Calculations on Ti-for-Si substitution near the Si4O5N2/Si(001) interface (3.1 Å into the Si from interface 1) with r²SCAN (remark: one site in one model; shallow levels aren't counted) yield a defect charge stable across the Si bandgap of 0.00 e. With r²SCAN, we obtain for an O vacancy with added 2 H near the interface of Hf0.5Zr0.5O2/SiO2 on Si(001) (0.1 Å into the amorphous Hf0.5Zr0.5O2 from interface 2, the first interface of SiO2 with Hf0.5Zr0.5O2) (remark: one site in one model; shallow levels aren't counted; includes a wider rearrangement of the stack) a defect charge stable across the Si bandgap of 0.00 e. With HISS, we obtain for the Si dangling bond backed by Si_2O, with added SH, in the interface region of HfO2 on a Si(001) substrate (0.6 Å into the Si from interface 2, the lower (001) face of Si against HfO2) (remark: one site in one model; shallow levels aren't counted; a lower structure may be missing; the passivant also bonds to other atoms) a defect charge stable across the Si bandgap of 0.00 e. With HISS, we obtain for a regular Si-Si bond with added 2 Cl near the interface of SiO2 on Si(001) (model 2) (1.9 Å into the Si from interface 1) (remark: one site in one model; shallow levels aren't counted; its depth differs with its charge) a defect charge stable across the Si bandgap of 0.00 e. Calculations on N substituting for the Si atom at a dangling-bond site (three Si back bonds) near the Si2N2O/Si(001) interface (1.0 Å into the Si from interface 2) with HSE (remark: one site in one model; shallow levels aren't counted) yield a defect charge stable across the Si bandgap of 0.00 e. With HISS, we obtain for a regular Si atom (as a self-trapping site) near the interface of HfO2/SiO2 on Si(001) (model 2) (0.5 Å into the amorphous HfO2 from interface 2, the first interface of SiO2 with HfO2, at a site bonded to 4 O) (remark: one site in one model; shallow levels aren't counted) a defect charge stable across the Si bandgap of 0.00 e.